Calculations on HfSn3O8 in Cmmm (temperature: 300) with r2SCAN yield a r2SCAN BTE lattice thermal conductivity along c at 300 K of 36.69 W/(m·K).

With r2SCAN, we obtain for Zn16SnP12 in C2/c (temperature: 300) a r2SCAN BTE lattice thermal conductivity along c at 300 K of 0.68 W/(m·K).